GaAlP2 (P3m1), (11-20) surface, 5.8 Å film by TPSS => electron affinity 4.54 eV
Li2Te, (111)-oriented slab, roughly 11 Å in thickness, outermost Li sites occupied by Na by GGA-PBE => electron affinity 1.12 eV
HfSiO4 (Cmmm), (010) surface, 9.8 Å film by BLYP => electron affinity 5.57 eV
NaLiAsPN4 (I-4), (100) face, 9.9 Å thin film by revPBE => electron affinity 2.91 eV